Calculated properties

formula	symmetry	system	functional	remark	result
Cd2Pb2SSe2Te	Amm2	-	DFT-PBEsol	-	min. optical phonon freq. at Γ (imag. as negative) 14.12 cm-1
rhombohedral LiIrSSe	R3m	-	vdW-DF2	without LO-TO splitting	ω_max(Γ) 553 cm-1
SiSn	P-6m2	at 2 GPa	PET-OMAD-S (machine-learned potential)	-	mean atomic volume 26.0 Å3/atom
trigonal HfSn3SSe7	P3m1	-	HLE17	-	electron effective mass m* 0.57 mₑ
tetragonal Zr2Pt2GaSb	I-42d	pressure: 1 GPa	DFT-HSE06	-	theoretical lowest direct bandgap 1.442 eV
tetragonal Rb2PI5	I4mm	-	HISS	-	Debye temperature from elastic wave velocities 105.1 K
monoclinic Ag2Hf2NbPO10	C2	-	optB88-vdW	doubtful: it includes the strain energy of another functional's geometry	ΔEf -2.63 eV/atom
orthorhombic MgTiZnGa	Pmmm	-	DFT-r2SCAN	-	DOS near EF (about ±0.2 eV) 0.430 states/eV per atom; average Fermi velocity 4.577 10⁵ m/s
trigonal Hf2SnS2Se4	P3m1	+3% biaxial strain parallel to (0001), zero out-of-plane strain	r2SCAN+D3(BJ)	-	strain-induced change in total energy 20.39 meV per atom; average in-plane normal stress (+ tensile, − compressive) 4.158 GPa
rhombohedral SrZnAsI	R-3m	at the lattice parameters of CaZnAsI	rVV10	-	min. optical phonon freq. at Γ (imag. as negative) 24.44 cm-1
rhombohedral MgGeN2	R-3m	-	TASK	-	hole eff. mass (directional harmonic avg.) 0.697 mₑ
Ca2Au	Cmce	+0.5% uniaxial strain along [100]	DFT-HSE06	-	DOS near EF (about ±0.2 eV) 0.610 states/eV per atom
CsRbLi4P2	Pmm2	-	rVV10+SOC	-	ΔEf -0.60 eV/atom
BP	P-6m2	-1% uniaxial strain along [1-100]	DFT (LDA)	-	strain-induced change in total energy 1.881 meV per atom; uniaxial stress σ (positive in tension) -3.891 GPa
orthorhombic SrMgGaAl2	Imm2	-	TPSS	-	DOS near EF (about ±0.2 eV) 0.274 states/eV per atom
rhombohedral CdHg3ZnS5	R3m	pressure: 1.5 GPa	Stillinger-Weber (force field)	-	mean atomic volume 23.4 Å3/atom
trigonal Zn2In3	P-3m1	-	DFT-HSE06	-	DOS near EF (about ±0.2 eV) 0.385 states/eV per atom
rhombohedral Ca4TeSe3	R-3m	-	DFT-PBEsol	-	ΔEf -1.94 eV/atom
monoclinic Pt2AgAu	P2/m	-	DFT-r2SCAN	-	theoretical energy band gap 0.00 eV
hexagonal MgCd2Se3	P6_3mc	-	rSCAN	-	ΔEf -0.98 eV/atom
orthorhombic HfTi2FeOs2Al6	Imm2	-	AM05	-	energy of mixing ΔE_mix (reference states: HfTi2Os3Al6 and HfTi2Fe3Al6, both in space group Imm2) -7.909 meV per atom
triclinic MgZnSn2P3Sb	P1	-	DFT (LDA)	-	theoretical lowest direct bandgap 0.349 eV
rhombohedral B3AlAsSb3	R3m	-	DFT-PBEsol	without LO-TO splitting	ω_max(Γ) 588 cm-1
ZnIn2S2Se2	C2	-	TASK	-	electron effective mass m* 0.25 mₑ